Computed values

Q: What does r2SCAN+rVV10 shifted to the HSE06 gap give for Ca4SiI4 (C2/m)?
A: The refractive index at 589 nm (along b) is 2.87, the refractive index at 589 nm (at 18° from c) is 2.85 and the refractive index at 589 nm (at 48° from a) is 3.00.

Task: estimate the r2SCAN+rVV10 shifted to the HSE06 gap result for RaGaSnH (radium gallium tin hydride) (P3m1).
Answer: refractive index at 589 nm (across c) 4.85 and refractive index at 589 nm (along c) 4.08

Task: estimate the r2SCAN+rVV10 shifted to the HSE06 gap result for C12H8AgN3O3S (P-1).
Answer: refractive index at 589 nm (at 38° from a) 1.69, refractive index at 589 nm (at 20° from c) 2.05 and refractive index at 589 nm (at 52° from a) 2.26

Task: estimate the r2SCAN+rVV10 shifted to the HSE06 gap result for PSeCl (C2/m).
Answer: refractive index at 589 nm (at 23° from a) 2.14, refractive index at 589 nm (at 31° from c) 2.43 and refractive index at 589 nm (along b) 2.71